PET-OMat-S (machine-learned potential) run on orthorhombic RhPt3B4 [#21] finished: highest zone-centre vibration of the computed cell = 832.3 cm⁻¹